{"formula": "free-standing (101) slab of tetragonal (P42/nmc) Hf0.5Zr0.5O2 with 6 cation layers", "case": "indexed on a 3.6 × 3.6 × 5.2 Å cell, Hf and Zr in alternate planes, bare, doped with 2 La for Hf and 1 O vacancy per 45 Å² cell, dopants in the second cation layer", "xc": "LDA on r2SCAN+rVV10 geometries", "remark": "the same calculation in r2SCAN+rVV10 missed its lab check; the doped film is only metastable; includes the doped film's leaving its phase with the dopants in the middle", "segregation energy relative to the film center (negative if favorable) [eV per La]": -0.157}
{"formula": "SiH2F2* → SiHF2* + H* on the Si-terminated NbSi2(10-12) surface", "xc": "harmonic transition-state theory on optB88-vdW//rev-vdW-DF2", "remark": "the same calculation in rev-vdW-DF2 missed its lab check on barriers", "log10 k_fwd (s⁻¹) at 200 °C": 12.7, "log10 k_fwd (s⁻¹) at 300 °C": 12.8, "log10 k_fwd (s⁻¹) at 400 °C": 12.9, "log10(k_rev/s⁻¹) at 300 °C, per site at unit coverages": 9.7, "log10 of the reactive uptake coefficient per gas-surface collision at T = 300 °C": 0.0}
{"formula": "amorphous InGaZnO4", "case": "O atom (bonded to 1 Ga and 2 Zn; 3.95 Å from the defect) at an O vacancy holding one H (charge -1; as H on metal; the missing O was bonded to 1 In, 1 Ga and 2 Zn; nearest metals Zn at 1.9 Å, Zn at 2.1 Å, In at 2.7 Å, Ga at 2.7 Å and Zn at 3.1 Å)", "xc": "HSE06 on r2SCAN geometries", "remark": "such values missed their lab check; a learned potential made the glass; metals trap two of the electrons, and in HSE06 such forms are almost never as stable as charge +1", "¹⁷O quadrupole coupling constant (C_Q) [MHz]": 5.98}
{"formula": "crystalline NiCl2", "sg": "R-3m", "case": "etch reaction NiCl2(s) + 2 PMe3(g) → NiCl2(PMe3)2(g)", "xc": "rev-vdW-DF2//r2SCAN+rVV10", "remark": "only r2SCAN+rVV10 has a lab check's verdict; another spin state is close in energy", "ΔE_rxn per atom removed (overall reaction) [eV]": -1.44}
{"formula": "rutile SnO2", "sg": "P42/mnm", "case": "Cl on O's site next to a vacancy of O, in the lowest form on its migration path", "xc": "DFT (r2SCAN)", "remark": "a rival form or path lies close; not checked against measurements", "defect relaxation volume in charge state +3 at E_F = E_VBM [Å^3]": 11.5, "ΔV_rel (q = +3, E_F = E_C) [Å^3]": 37.2}
{"formula": "gaseous Rh(OMe)3", "case": "name: trimethoxorhodium", "xc": "ωB97X-D3(BJ)", "net Hirshfeld charge on the Rh atom [e]": 0.53, "Hirshfeld charge on each methoxy ligand [e]": -0.18}
{"formula": "4-atom zinc nucleus on clean TiN(111) (Ti-terminated)", "case": "most stable flat-lying geometry", "xc": "DFT (PBEsol)", "remark": "the slab's magnetism may be an artefact", "r_min(Zn-Zn) within the cluster [angstrom]": 2.69, "shortest bond length to surface Ti [angstrom]": 2.53, "sum of the Bader charges of the cluster atoms [e]": -1.88, "cluster-projected net spin moment, Hirshfeld scheme [Bohr magnetons]": 0.0, "adhesion energy relative to the free cluster frozen in its supported geometry (positive = bound) [eV]": 7.41}
{"formula": "MoH2Cp2 adsorbed on Mo(110) precovered with 11.4 NH per nm²", "case": "A = 1.75 nm²", "xc": "rev-vdW-DF2", "remark": "it may split as it lands", "Bader net charge Q_ads [e]": -0.05, "ΔΦ (after minus before adsorption) [eV]": -0.12, "highest-frequency harmonic mode of the adsorbate [cm-1]": 3164}
{"formula": "amorphous Ga2O3", "case": "O atom (bonded to 3 Ga; 1.52 Å from the defect) at interstitial H (charge +1; as a hydroxyl; nearest metals Ga at 2.2 Å, Ga at 2.3 Å, Ga at 2.6 Å, Ga at 2.9 Å and Ga at 2.9 Å)", "xc": "DFT (r2SCAN)", "remark": "not checked against measurements; a learned potential made the glass; includes a lasting rearrangement of the glass; without the cell's charged background, about 0.2 eV higher per unit of positive charge; with the core hole its sign may differ", "initial-state contribution to the O 1s binding energy shift from the average over O atoms in the defect-free film [eV]": 0.05, "O 1s binding energy shift without final-state effects, relative to the same atom in the absence of the defect [eV]": 0.10}
{"formula": "an extra In atom in amorphous SiBCN with 8% H", "case": "charge +1, mean over cells", "xc": "PBEsol on r2SCAN geometries", "remark": "not checked against measurements; the glass is a bond-switching model; the guest binds to a flaw of the glass in some cells", "energy barrier to migrate 10 Å from the most stable site [eV]": 1.54}
{"formula": "B-niobium pentoxide", "case": "gadolinium at the niobium position (GdNb)", "xc": "DD-RSH-CAM", "nearest-neighbour distance d_NN of Gd (neighbour: O), charge 0 [angstrom]": 2.12, "magnitude of the Gd displacement from its lattice site for defect charge 0 [angstrom]": 0.36, "nearest-neighbour distance d_NN of Gd (neighbour: O), charge -1 [angstrom]": 2.15, "magnitude of the Gd displacement from its lattice site for defect charge -1 [angstrom]": 0.21, "nearest-neighbour distance d_NN of Gd (neighbour: O), charge -2 [angstrom]": 2.13, "magnitude of the Gd displacement from its lattice site for defect charge -2 [angstrom]": 0.12}
{"formula": "O vacancy with added F near the interface of orthorhombic Hf0.5Zr0.5O2(100) on amorphous SiO2", "case": "d = 0.3 Å from interface 1, in the o-Hf0.5Zr0.5O2 region", "xc": "DFT (r2SCAN)", "remark": "one site in one model; one charge is only metastable; the same calculation in HSE06 missed its lab check", "E_t − E_V (+1/0, o-Hf0.5Zr0.5O2) [eV]": 5.21}
{"formula": "gas-phase reaction Cd(OEt)2 → Cd(OH)(OEt) + C2H4", "xc": "transition-state theory on ωB97M(2)//PBE0-D3(BJ)", "remark": "not checked against measurements", "log10 k∞ (s⁻¹) at 200 °C": -13.4, "log10 k∞ (s⁻¹) at 300 °C": -8.6, "log10 k∞ (s⁻¹) at 400 °C": -5.2}
{"formula": "HfO2:Gd (12.5 cat%) in the monoclinic P21/c phase with compensating V_O on 3.12% of sites", "case": "fully relaxed, single Hf28Gd4O62 SQS", "xc": "DFT (PBEsol)", "remark": "not checked against measurements", "average high-frequency dielectric constant ε_∞": 4.84}
{"formula": "pristine W(110)", "case": "reaction HfCp(OMe)3 → C8H13HfO3* + H* (by C-H scission; HfCp(OMe)3 = (cyclopentadienyl)trimethoxohafnium) at a full inhibitor layer of butanethiol (bound by BuSH → C4H9* + S* + ½ H2; 2.7 per nm²), supercell area of 1.48 nm²", "xc": "r2SCAN+rVV10", "remark": "not checked against measurements", "apparent barrier (transition state vs. separated reactants) [eV]": 0.41, "reaction barrier from the adsorbed state [eV]": 1.31, "inhibitor-induced shift in transition-state energy (inhibited minus uninhibited surface, each at its best site) [eV]": 3.71, "ΔE_rxn (separated reactants → adsorbed products) [eV]": -0.85}
{"formula": "Al (aluminum)", "sg": "Fm-3m, #225", "case": "freestanding (111) thin film (t = 1.15 nm), 5-atomic-layer slab, ordered O adsorption on the top side at a coverage of 7.3 × 10¹⁴ atoms/cm², conduction along [10-1] at 300 K", "xc": "PBEsol on rescaled r2SCAN geometries", "remark": "not checked against measurements", "ballistic conductance divided by width (G_b/W) [G₀/nm]": 12.9, "G_ballistic/A [×10¹⁵ S/m²]": 0.864, "conductance per unit cross section relative to bulk in the ballistic limit": 0.594, "ratio of electrical conductivity to that of the bulk for a common constant relaxation time": 0.345, "ballistic conductance normalised by that of the bare film for the same transport direction": 0.630}
{"formula": "gas-phase dissociative ionization e⁻ + ZnCl(OMe) → Zn(OMe)⁺ + Cl + 2 e⁻", "xc": "ωB97M-V//ωB97X-D3(BJ)", "remark": "not checked against measurements", "thermodynamic threshold (T = 0 K) [eV]": 12.89}
{"formula": "HF-induced Si–Br bond rupture in SiH3-Br in aqueous media", "case": "with 3 extra explicit water molecules and 1 M etchant, via an associative route", "xc": "r2SCAN-D4/SMD//B3LYP-D4", "remark": "this method missed its lab check; the change with temperature is unreliable", "common logarithm of the transition-state theory (TST) rate per bond per second in 1 molar etchant at 80 °C": 8.5}
{"formula": "cubic indium arsenide", "sg": "F-43m, #216", "case": "oxygen at an interstitial site (O_i), at the chemical-potential limit giving the lowest formation energy, Δμ(O) = -2.71 eV (elemental reference)", "xc": "r2SCAN+rVV10 with HSE06 band edges", "remark": "a lower state may be missing; not checked against measurements", "formation energy (charge 0, Fermi level at VBM) [eV]": 1.92, "ΔH_f (E_F = E_VBM + E_g/2) [eV]": 1.92}
{"formula": "a free-standing (10-10) film of 6 cation layers cut from wurtzite (P63mc) GaN", "case": "2×1 cell, with 2 HF taken up on each face per 33 Å² cell", "xc": "r2SCAN+rVV10", "remark": "not checked against measurements", "surface energy per unit area (mean of both faces, relative to the crystal and free HF at 0 K) [J/m²]": -0.66, "excess energy over bulk wurtzite (space group P63mc) and isolated HF at 0 K [meV per cation]": -113.6, "mean HF uptake energy per molecule, relative to the adsorbate-free film (negative if downhill) [eV]": -2.843}
{"formula": "the aqueous cleavage of the Si-N bond of Si(NH2)3-N(SiH3)2 (a cluster model of silicon nitride) by NH2OH (by its O)", "case": "3 further explicit waters, etchant at 1 mol/L, associative path", "xc": "ωB97M-V/SMD//B3LYP-D4", "remark": "this method missed its lab check", "E_elec(RC) rel. to isolated reactants [kJ/mol]": -37.6, "electronic energy of the Si–O bond-forming first transition state with respect to the separated reactants [kJ/mol]": 13.5, "relative electronic energy of the first intermediate (adduct, separated reactants = 0) [kJ/mol]": -63.8, "ΔE_elec of the H-transfer transition state TS2 vs. separated reactants [kJ/mol]": -21.2, "E_el(INT2, adduct) − E_el(separated reactants) [kJ/mol]": -31.0, "electronic energy of transition state 3, where the silicon–oxygen bond forms, relative to infinitely separated reactants [kJ/mol]": -0.4}
{"formula": "monoclinic (P21/c) HfO2 with Y on 6.25% of the cation sites and F on 3.12% of the anion sites", "case": "stress-free, one quasi-random Hf30Y2O62F2 cell", "xc": "r2SCAN+rVV10", "ε_r^S (static, mean)": 17.0, "lowest principal low-frequency permittivity at constant strain, electronic plus ionic": 14.1, "intermediate principal static κ at fixed strain": 17.8, "largest principal static ε_r at constant strain": 19.0}
{"formula": "1T-titanium diselenide", "case": "r²SCAN geometry", "xc": "r2SCAN + spin-orbit coupling", "remark": "without dispersion, so weakly bound layers or chains may lie too far apart; it has a gap, or nearly one, in some functional, so may be no metal; the lattice has imaginary phonons at 295 K in one or more functionals", "ρ₀λ product along a (constant mean free path approximation) [×10⁻¹⁶ Ω m²]": 66.2, "c-axis ρ₀λ figure of merit in the constant-mean-free-path approximation [×10⁻¹⁶ Ω m²]": 394, "product of bulk resistivity and electron mean free path ρ_0λ (constant λ, conductivity averaged over directions) [×10⁻¹⁶ Ω m²]": 91.6}
{"formula": "the gas-phase dissociative electron attachment e⁻ + B(OH2) → B⁻ + H2O", "xc": "B2GP-PLYP-D3(BJ)//ωB97X-D3(BJ)", "remark": "not checked against measurements; the neutral has a lower form", "thermodynamic threshold (T = 0 K) [eV]": -0.05}